## TaSiP2 in Amm2, no. 38
DFT (PBEsol) results
isotropic Poisson ratio (VRH): 0.291
longitudinal sound speed in the polycrystalline material: 5.735 km/s
transverse elastic wave velocity in the polycrystal: 3.111 km/s
Debye temperature from elastic constants: 416.1 K

## PtTi3N in Pm-3m, no. 221
HSE06 hybrid DFT results
isotropic Poisson ratio (VRH): 0.258
longitudinal sound speed in the polycrystalline material: 6.789 km/s
transverse elastic wave velocity in the polycrystal: 3.876 km/s
Debye temperature from elastic constants: 539.6 K

## NbMnIrNi in Pmmm
DFT (PBEsol) results
isotropic Poisson ratio (VRH): 0.267
longitudinal sound speed in the polycrystalline material: 5.580 km/s
transverse elastic wave velocity in the polycrystal: 3.147 km/s
Debye temperature from elastic constants: 441.7 K

## WN in Pm-3m, no. 221
DFT (PBEsol) results
isotropic Poisson ratio (VRH): 0.238
longitudinal sound speed in the polycrystalline material: 6.943 km/s
transverse elastic wave velocity in the polycrystal: 4.072 km/s
Debye temperature from elastic constants: 596.8 K